We ran r2SCAN on HSE06 geometries on Al on Y's site next to Si on Y's site in cubic Y2O3 (Ia-3) (charge 0, spin 1/2, on the Y site with 6 O at a mean 2.28 Å and the Y site with 6 O at a mean 2.28 Å, about C1 symmetry, nucleus: Y with 6 O at 2.20 to 2.72 Å, with the most spin) (remark: hardly checked against measurements for such a metal; this charge is never the stable one; the orbital term is left out, and may be large; the isotropic part lacks core polarization) and found that its isotropic ⁸⁹Y hyperfine coupling a is -87.7 MHz and its axial ⁸⁹Y hyperfine coupling b (A∥ = a + 2b) is -4.83 MHz.
When Y incorporated on the Al sublattice neighboring Zn incorporated on the Al sublattice in alpha-aluminium oxide (charge +2, spin 3/2, about C1 symmetry, nucleus: Y with 8 O at 2.07 to 3.02 Å, part of the defect, 3.04 Å from the atom with the most spin) is calculated with r2SCAN on HSE06 geometries (remark: the ground state is unsure; the isotropic part lacks core polarization), the isotropic ⁸⁹Y hyperfine coupling a is -5.13 MHz and the axial ⁸⁹Y hyperfine coupling b (A∥ = a + 2b) is -1.19 MHz.